{"formula": "Ga2O3 with an amorphous structure", "case": "reaction Ga-O + H2O → Ga-OH + H-O of one molecule with one Ga-O bond, product structure, from one representative bond of length 1.84 Å between the attacked Ga (bound to 5 O) and the departing O (bound to 3 Ga, at 99° and 129° to the bond)", "xc": "r²SCAN+rVV10", "remark": "a learned potential made the glass; other bonds change too; the attacked bond doesn't fully break", "internuclear distance r between the attacked gallium and the leaving oxygen [Å]": 2.02, "internuclear distance r between the attacked gallium and the oxygen of the attacking molecule [Å]": 1.93, "d(O_molecule–H_transferred) [Å]": 3.19, "internuclear distance r from the migrating H to the leaving-group O [Å]": 0.98}
{"formula": "amorphous InGaZnO4", "case": "reaction Ga-O + H2 → Ga-H + H-O of one molecule with one Ga-O bond, at one 1.89 Å bond picked for a low transition state, with the attacked Ga bonded to 5 O, and the leaving O to 2 Ga and 1 Zn at angles of 96° and 149° to the bond, in the product", "xc": "r²SCAN+rVV10", "remark": "a learned potential made the glass; other bonds change too; reducing the cations instead may be far more favourable; the attacked bond doesn't fully break", "internuclear distance r between the attacked gallium and the leaving oxygen [Å]": 2.11, "distance between the attacked Ga and the attacking H of the molecule [Å]": 1.90, "H(attacking)–H(transferred) distance [Å]": 3.29, "internuclear distance r from the migrating H to the leaving-group O [Å]": 1.01}